{"formula": "ordered IrNiCuAl₀.₅Ga₂.₅", "sg": "I4mm, #107", "xc": "DFT-LDA", "theoretical E_g [eV]": 0.00}
{"formula": "RhCs₃H₆", "sg": "Fm-3m, #225", "xc": "evGW@r2SCAN", "theoretical E_g [eV]": 5.14}
{"formula": "BiCa₄Te₂Br", "sg": "I4/mmm, #139", "xc": "r2SCANh", "theoretical E_g [eV]": 1.96}
{"formula": "TiBi2", "sg": "Pnma", "xc": "BEEF-vdW", "theoretical E_g [eV]": 0.00}
{"formula": "C₆H₆F₈O₆", "sg": "C2/c, #15", "xc": "DFT-LDA", "theoretical E_g [eV]": 4.63}
{"formula": "Re₄WTi₅", "sg": "P4/mmm, #123", "case": "under an applied pressure of 4 GPa", "xc": "DFT-LDA", "theoretical E_g [eV]": 0.00}
{"formula": "Au₅Ru", "sg": "C2/m, #12", "xc": "HSE06 hybrid DFT", "theoretical E_g [eV]": 0.00}
{"formula": "21R-SiC", "case": "shear strain of +6.75% between the [1-100] and [0001] directions", "xc": "HSE06 hybrid DFT", "theoretical E_g [eV]": 2.39, "experiment": "unstrained SiC (21R, R3m): band gap = 2.86 eV (exciton energy gap, at 4.2 or 6 K)"}
{"formula": "C10H10F6IN2P", "sg": "C2/m", "case": "-1.5% biaxial strain in the (100) plane", "xc": "CAM-B3LYP", "theoretical E_g [eV]": 7.79}
{"formula": "Mo2RhPt", "sg": "Cmmm", "case": "+4.5% shear strain between [100] and [010]", "xc": "LAK", "theoretical E_g [eV]": 0.00}
{"formula": "ScTlCs₂Cl₆", "sg": "P4/mmm, #123", "xc": "HSE06 hybrid DFT", "theoretical E_g [eV]": 0.00}
{"formula": "LuMgSn2", "sg": "P4/nmm", "xc": "HSE06 hybrid DFT", "theoretical E_g [eV]": 0.00}
{"formula": "MoBaSe₄", "sg": "I4₁/a, #88", "xc": "HSE06 hybrid DFT", "theoretical E_g [eV]": 1.23}
{"formula": "Al₅Rh₂Ti", "sg": "Cm, #8", "case": "-0.8% uniaxial strain parallel to [001]", "xc": "HSE06 hybrid DFT", "theoretical E_g [eV]": 0.00}
{"formula": "CO₂", "sg": "P4₂/mnm, #136", "xc": "HSE06+D3", "theoretical E_g [eV]": 8.32}
{"formula": "C₇H₁₁NO₅", "sg": "P-1, #2", "xc": "RS-DDH", "theoretical E_g [eV]": 5.53}